Interstitial Ta at the 30° Shockley partial in Si (space group Fd-3m) (Burgers vector 1/6⟨112⟩, line along ⟨110⟩, glide plane (111), core structure: glide set, with its core atoms paired along the line, one defect per 15.4 Å of line) was studied in dielectric-dependent r2SCAN hybrid on r2SCAN geometries (remark: the same calculation in r2SCAN missed its lab check), where its defect–dislocation binding energy at midgap EF, q = +1 at the core and q = 0 in the bulk, positive for attraction equals 0.27 eV.
Zn substituting for Mo at a ⟨100⟩ edge dislocation in molybdenum (space group Im-3m) (slip vector ⟨100⟩ on (011), line sense along ⟨011⟩, one defect per 8.9 Å of dislocation length) was studied in r2SCAN on PBEsol geometries (remark: this method missed its lab check in other metals), where its segregation energy to the dislocation, sign chosen so that positive means attraction equals 1.28 eV.
Within dielectric-dependent r2SCAN hybrid on r2SCAN geometries, As_Ge at the 90° Shockley partial in germanium (space group Fd-3m) (Burgers vector 1/6⟨112⟩, line along ⟨110⟩, glide plane (111), core structure: glide set, with the double-period reconstruction, one defect per 16.1 Å of line) (remark: the same calculation in r2SCAN missed its lab check in Si; an electronic state is unsure) is found to have a defect–dislocation binding energy for q = +1, positive for attraction of 0.22 eV.
Al-site Ar impurity at the edge dislocation (b = 1/2⟨110⟩) in aluminum (space group Fm-3m) (b = 1/2⟨110⟩, line direction ⟨112⟩, slip plane (111), defect spacing of 9.8 Å along the line) was studied in DFT (PBEsol) (remark: the same calculation in r2SCAN missed its lab check), where its segregation energy to the dislocation, sign chosen so that positive means attraction equals 1.08 eV.
Within RPBE on PBEsol geometries, Ga on Cu's site at the 1/2⟨110⟩ 60° dislocation in Cu (space group Fm-3m) (Burgers vector 1/2⟨110⟩, line along ⟨110⟩, glide plane (111), one defect per 7.6 Å of line) (remark: the same calculation in r2SCAN missed its lab check) is found to have a segregation energy to the dislocation, sign chosen so that positive means attraction of 0.07 eV.
Within HSE06 on r2SCAN geometries, Ti on Si's site at the Si core of the basal 90° Shockley partial in SiC (space group P63mc) (4H polytype, Burgers vector 1/3⟨1-100⟩, line along ⟨11-20⟩, glide plane (0001), core structure: glide set, with the single-period reconstruction, one defect per 12.3 Å of line) (remark: the same calculation in r2SCAN missed its lab check in Si) is found to have a defect–dislocation binding energy for q = 0, positive for attraction of 0.71 eV.
V solute substituting for Ir at the 60° dislocation with Burgers vector 1/2⟨110⟩ in iridium (space group Fm-3m) (b = 1/2⟨110⟩, line direction ⟨110⟩, slip plane (111), defect spacing of 8.1 Å along the line) was studied in r2SCAN on PBEsol geometries (remark: this method missed its lab check in other metals), where its segregation energy to the dislocation, sign chosen so that positive means attraction equals 0.22 eV.
Within DFT (r2SCAN), Ga-site Si in the core of the 30° Ga-core Shockley partial in gallium arsenide (space group F-43m) (Burgers vector 1/6⟨112⟩, line along ⟨110⟩, glide plane (111), core structure: glide set, with its core atoms paired along the line, one defect per 16.0 Å of line) (remark: this method missed its lab check in Si; includes the potential of a charged line, which depends on the cell) is found to have a segregation energy to the dislocation with EF at VBM + 0.18 eV, sign chosen so that positive means attraction of 0.64 eV and a segregation energy to the dislocation with EF at VBM + 0.88 eV, sign chosen so that positive means attraction of 0.64 eV.
Within DFT (PBEsol), Mo_Rh at the 60° 1/2⟨110⟩ dislocation in rhodium (space group Fm-3m) (b = 1/2⟨110⟩, line direction ⟨110⟩, slip plane (111), defect spacing of 8.0 Å along the line) (remark: the same calculation in r2SCAN missed its lab check in other metals) is found to have a segregation energy to the dislocation, sign chosen so that positive means attraction of 0.24 eV.
Within r2SCAN on PBEsol geometries, N on an interstitial site at the 1/2⟨111⟩ dislocation of screw character in tungsten (space group Im-3m) (b = 1/2⟨111⟩, line direction ⟨111⟩, defect spacing of 8.2 Å along the line) (remark: this method missed its lab check) is found to have a segregation energy to the dislocation, sign chosen so that positive means attraction of 1.74 eV.
Within RPBE, F interstitial at the 1/2⟨110⟩ edge dislocation in nickel (space group Fm-3m) (b = 1/2⟨110⟩, line direction ⟨112⟩, slip plane (111), defect spacing of 8.7 Å along the line) (remark: the same calculation in r2SCAN missed its lab check) is found to have a segregation energy to the dislocation, sign chosen so that positive means attraction of 1.53 eV.
Ge_Ru at a basal <a>-type edge dislocation in ruthenium (space group P63/mmc) (slip vector 1/3⟨11-20⟩, slip plane (0001), line sense along ⟨1-100⟩, linear defect density 1 per 9.3 Å) was studied in RPBE on PBEsol geometries (remark: the same calculation in r2SCAN missed its lab check in other metals), where its segregation energy to the dislocation, sign chosen so that positive means attraction equals 1.37 eV.
N-site H at an a+c mixed threading dislocation (TMD) in gallium nitride (space group P63mc) (b = 1/3⟨11-23⟩, line direction [0001], slip plane (1-100), lowest-energy core found, one defect every 10.4 Å along the line) was studied in DFT (r2SCAN) (remark: this method missed its lab check in Si; may not be converged with the cell's size; the clean core glided as it trapped holes), where its segregation energy to the dislocation with EF at VBM + 0.5 eV, sign chosen so that positive means attraction equals 3.03 eV and its segregation energy to the dislocation with EF at VBM + 1.99 eV, sign chosen so that positive means attraction equals 3.85 eV.
Within RPBE on PBEsol geometries, Nb-site Ta impurity at the edge dislocation (b = 1/2⟨111⟩) in niobium (space group Im-3m) (b = 1/2⟨111⟩, line direction ⟨112⟩, slip plane (110), defect spacing of 8.0 Å along the line) (remark: the same calculation in r2SCAN missed its lab check in other metals; only the best place tried, as it's hardly bound or is repelled) is found to have a segregation energy to the dislocation, sign chosen so that positive means attraction of -0.01 eV.
Interstitial hydrogen at an undissociated basal-plane screw dislocation in aluminum nitride (space group P63mc) (Burgers vector 1/3⟨11-20⟩, line along ⟨11-20⟩, core structure: shuffle set, in the middle of a six-membered ring, one defect per 12.4 Å of line) was studied in DFT (r2SCAN) (remark: this method missed its lab check in Si), where its segregation energy to the dislocation with EF at VBM + 0.28 eV, sign chosen so that positive means attraction equals 1.20 eV and its segregation energy to the dislocation with EF at VBM + 4.6 eV, sign chosen so that positive means attraction equals 0.30 eV.